clean (111) surface of copper, reaction HfCl4 → HfCl3* + Cl* at a full inhibitor layer of iodoethane (bound by EtI → C2H5* + I*; 2.7 per nm²), less one molecule per cell,, surface cell area 1.48 nm², p = 10 Pa / transition-state theory on optB88-vdW//r2SCAN+rVV10 (remark: not checked against measurements; with estimated vibrations) / Arrhenius activation energy of the reaction from the adsorbed state (250 °C) 0.30 eV / log10 of the rate constant of the reaction from the adsorbed state in s⁻¹ (250 °C) 10.2 / log10 of the reverse rate constant in s⁻¹ (250 °C) 11.8 / log10 of the forward rate per site in s⁻¹, ignoring the reverse reaction (250 °C) 4.1